PET-MAD-S 1.6 (machine-learned potential) run on tetragonal TiCdCu2S4 (No. 121), (110) plane strained biaxially by -2.25% finished: lowest optical-branch frequency at the BZ center (negative for an imaginary mode) = 56.21 cm-1
MACE-MPA-0 (machine-learned potential) run on rhombohedral NbSiC2 (No. 160) finished: lowest optical-branch frequency at the BZ center (negative for an imaginary mode) = 142.4 cm-1
PET-OMat-S (machine-learned potential) run on HgCuSTe (R3m) finished: lowest optical-branch frequency at the BZ center (negative for an imaginary mode) = 24.29 cm-1
PET-OMat-S (machine-learned potential) run on cubic ordered InAs0.75P0.25 (No. 215) finished: lowest optical-branch frequency at the BZ center (negative for an imaginary mode) = 54.42 cm-1
PET-OMat-S+D3(BJ) (machine-learned potential) run on ZrTiCo2Bi2 (P-4m2) finished: lowest optical-branch frequency at the BZ center (negative for an imaginary mode) = 73.60 cm-1
DFT (LDA) run on orthorhombic TiWO4 (No. 65) finished: lowest optical-branch frequency at the BZ center (negative for an imaginary mode) = 138.7 cm-1
DFT-PBE run on tetragonal Ti2PbCaO6 (No. 99), at a pressure of 2.5 GPa finished: lowest optical-branch frequency at the BZ center (negative for an imaginary mode) = 59.28 cm-1, mean clamped-ion dielectric constant = 6.224, directionally averaged long-wavelength refractive index = 2.495, birefringence (ne − no) = -0.171
DFT-PBEsol run on hexagonal molybdenum phosphide, ε_[11-20] = -2%, uniaxial finished: lowest optical-branch frequency at the BZ center (negative for an imaginary mode) = 413.3 cm-1
DFT (LDA) run on trigonal Al2GaP3 (No. 156), in the unit cell of InAl2P3 finished: lowest optical-branch frequency at the BZ center (negative for an imaginary mode) = 86.39 cm-1, mean clamped-ion dielectric constant = 9.421
DFT-PBEsol run on Ca3P2 (P-3m1), +2% uniaxial strain along [11-20], other dimensions held finished: lowest optical-branch frequency at the BZ center (negative for an imaginary mode) = 140.1 cm-1, mean clamped-ion dielectric constant = 7.874, directionally averaged long-wavelength refractive index = 2.806
DFT-PBEsol run on wurtzite ZnS (P63mc) finished: lowest optical-branch frequency at the BZ center (negative for an imaginary mode) = 65.12 cm-1, mean clamped-ion dielectric constant = 5.991 [experiment: ZnS (phase not stated): electronic permittivity 5.1 (from n squared)]
PBE+U run on tetragonal vanadium(II) fluoride (VF2) (No. 136), (001) plane strained biaxially by -1% finished: lowest optical-branch frequency at the BZ center (negative for an imaginary mode) = 54.00 cm-1
Stillinger-Weber (force field) run on MoSeTe, 2D sheet, -3% uniaxial strain along the shortest lattice vector finished: lowest optical-branch frequency at the BZ center (negative for an imaginary mode) = 136.1 cm-1
DFT-PBEsol run on anti-La2O3-type Mg3Sb2, (11-20) plane strained biaxially by -1% finished: lowest optical-branch frequency at the BZ center (negative for an imaginary mode) = 75.79 cm-1
DFT-PBE run on indium nitride (InN) finished: lowest optical-branch frequency at the BZ center (negative for an imaginary mode) = 83.88 cm-1
SevenNet-l3i5 (machine-learned potential) run on IrCo3GeSi3 (R3), at 4.5 GPa finished: lowest optical-branch frequency at the BZ center (negative for an imaginary mode) = 101.0 cm-1
DFT-r2SCAN run on gallium nitride (GaN), 2D sheet finished: lowest optical-branch frequency at the BZ center (negative for an imaginary mode) = 270.2 cm-1
MACE-MPA-0 (machine-learned potential) run on rock-salt yttrium monoselenide, (001) plane strained biaxially by +1.2% finished: lowest optical-branch frequency at the BZ center (negative for an imaginary mode) = 156.5 cm-1
PET-OMAD-S+D3(BJ) (machine-learned potential) run on InAlSb2 (P3m1), -1% biaxial strain in the (0001) plane finished: lowest optical-branch frequency at the BZ center (negative for an imaginary mode) = 35.49 cm-1
SevenNet-0+D3(BJ) (machine-learned potential) run on trigonal ordered BiTe0.5Se0.5 (No. 156) finished: lowest optical-branch frequency at the BZ center (negative for an imaginary mode) = 17.78 cm-1
DFT-r2SCAN run on L10 NiCo finished: lowest optical-branch frequency at the BZ center (negative for an imaginary mode) = 190.5 cm-1
GFN1-xTB (tight binding) run on zinc-blende InP (F-43m), -4.5% biaxial strain in the (001) plane finished: lowest optical-branch frequency at the BZ center (negative for an imaginary mode) = 347.1 cm-1
DFT-PBE run on trigonal Sr3SiSe (No. 156), at a pressure of 1 GPa finished: lowest optical-branch frequency at the BZ center (negative for an imaginary mode) = 47.90 cm-1
DFT-PBE run on hexagonal titanium orthosilicate (TiSiO4) (No. 187), ε_[1-100] = +3%, uniaxial finished: lowest optical-branch frequency at the BZ center (negative for an imaginary mode) = -50.57 cm-1